{"compound": "ordered Ge0.5Si2.5N4", "space_group": "Pm", "system": "neutral vacant N site (site 5 of 8), 28 atoms/cell", "method": "HSE03", "remark": "doubtful: the run may have ended in a false, metastable or unconverged electronic or spin state", "calculated width of the largest electronic gap close to E_F [eV]": 1.820, "M_tot per cell [μB]": 0.000, "largest atomic spin magnetic moment [μB]": 0.000}
{"compound": "ordered SnS1.5Se0.5", "system": "neutral antisite Se on the S sublattice (site 1 of 3) in a sheet, 36 atoms/cell", "method": "r2SCAN+D3(BJ)-ATM", "calculated width of the largest electronic gap close to E_F [eV]": 1.281, "calculated highest occupied to lowest unoccupied eigenvalue gap [eV]": 1.281}
{"compound": "Hf2SnSiO8", "space_group": "I-4m2", "system": "neutral vacant Hf site (8-fold site), 24 atoms/cell", "method": "PBE0@PBE", "remark": "doubtful", "calculated width of the largest electronic gap close to E_F [eV]": 3.781}
{"compound": "Ga2Al2P3As", "space_group": "R3m", "system": "neutral vacant Al site (next to 3 As and 1 P), 32 atoms/cell", "method": "DFT-PBEsol", "calculated width of the largest electronic gap close to E_F [eV]": 0.837, "calculated highest occupied to lowest unoccupied eigenvalue gap [eV]": 0.000}